Nb (110) (Im-3m) contact to BaTiSi3O9 (0001) (P-6c2) by r2SCAN+rVV10 with HSE06 band edges (remark: this method failed a lab check: a barrier's change between two metals on one substrate) => electron barrier 0.951 eV, hole barrier 4.12 eV
monolayer GaSe on Re(0001) by r2SCAN+rVV10 with HSE06 band edges (remark: this method failed a lab check: a barrier's change between two contacts, against spectra) => electron barrier 0.719 eV, hole barrier 2.27 eV
Au (100) (Fm-3m) contact to ZnGa2Se4 (001) (I-4) by r2SCAN+rVV10 with HSE06 band edges (remark: this method failed a lab check: a barrier's change between two metals on one substrate) => electron barrier 1.49 eV, hole barrier 0.934 eV
monolayer PtS2 in contact with As (0001) by r2SCAN+rVV10 with HSE06 band edges (remark: this method failed a lab check: a barrier's change between two contacts, against spectra) => electron barrier 0.432 eV, hole barrier 2.22 eV
Au (001)/HfO2 (210) (polar orthorhombic hafnia structure) by r2SCAN+rVV10 with HSE06 band edges => electron barrier 3.29 eV [lab value: Au on HfO2: Schottky barrier for electrons 3.7 eV (film, internal photoemission)]
Fm-3m Ag(100) on P4/nmm SnO(001) by r2SCAN+rVV10 with HSE06 band edges (remark: this method failed a lab check: a barrier's change between two metals on one substrate) => electron barrier -0.235 eV, hole barrier 0.478 eV
TiAl on AlGaSb2(001) by r2SCAN with HSE06 band edges (remark: this method failed a lab check: a barrier's change between two contacts on one III–V crystal; this method failed a lab check: a barrier's change between two nitrides or other such compounds on Si or Ge) => electron barrier 0.456 eV, hole barrier 0.392 eV
Co2Si (101) (Pnma) contact to Sr2Si (001) (Pnma) by r2SCAN+rVV10 with HSE06 band edges (remark: this method failed a lab check: a barrier's change between two metals on one substrate) => electron barrier 0.466 eV, hole barrier 0.326 eV
monolayer antimonene in contact with Cu (100) by r2SCAN+rVV10 with HSE06 band edges (remark: this method failed a lab check: a barrier's change between two contacts, against spectra) => electron barrier 0.759 eV, hole barrier 0.710 eV
TaS2 (0001) (P63/mmc) contact to BaAl2Te4 (100) (P4/nbm) by r2SCAN+rVV10 with HSE06 band edges (remark: this method failed a lab check: a barrier's change between two metals on one substrate) => electron barrier 1.81 eV, hole barrier 0.203 eV
Dy (0001) (P63/mmc) contact to RbErS2 (10-14) (R-3m) by r2SCAN+rVV10 with HSE06 band edges (remark: this method failed a lab check: a barrier's change between two metals on one substrate; 4f levels left out) => electron barrier 0.187 eV, hole barrier 2.98 eV
Cu (001)/Cu2O (111) (cuprite structure) by r2SCAN+rVV10 with HSE06 band edges => electron barrier 1.14 eV